DFT-PBEsol run on Ag4CuZn5 (P4/mmm), (110) surface, 8.4 Å film (remark: doubtful) finished: electronic density of states near the Fermi level (within about 0.2 eV) = 0.220 states/eV per atom
DFT (r2SCAN) run on tetragonal yttrium cobalt silicide (YCo2Si2) (I4/mmm) finished: electronic density of states near the Fermi level (within about 0.2 eV) = 0.456 states/eV per atom
DFT-PBEsol run on Pt5Cu (P4/mmm), (110) surface, 5.8 Å film (remark: doubtful) finished: electronic density of states near the Fermi level (within about 0.2 eV) = 1.591 states/eV per atom
DFT-PBEsol run on monoclinic intermetallic Pd4CuIn (C2/m), (100) surface, thickness t = 12.5 Å finished: electronic density of states near the Fermi level (within about 0.2 eV) = 0.577 states/eV per atom
DFT (r2SCAN) run on Hf6PtTe2 (P-62m), (10-10) surface, 19.8 Å film finished: electronic density of states near the Fermi level (within about 0.2 eV) = 0.694 states/eV per atom
r2SCAN+D3(BJ)-ATM run on trigonal Y3Sb2Se (P-3m1), (11-20) surface, thickness t = 6.4 Å finished: electronic density of states near the Fermi level (within about 0.2 eV) = 0.450 states/eV per atom
DFT (r2SCAN) run on tetragonal titanium chromium nitride (TiCrN) (P4/nmm), (100) surface, thickness t = 4.4 Å (remark: doubtful) finished: electronic density of states near the Fermi level (within about 0.2 eV) = 0.534 states/eV per atom, spin polarization near E_F = 36.46 %, largest on-site spin moment = 2.704 μB
hybrid DFT (HSE06) run on rhombohedral intermetallic Co4Pd (R-3m) (remark: doubtful: the cells may be in different spin or electronic states, so their differences needn't come from the stated change) finished: electronic density of states near the Fermi level (within about 0.2 eV) = 0.557 states/eV per atom, spin polarization near E_F = -61.59 %, largest on-site spin moment = 2.132 μB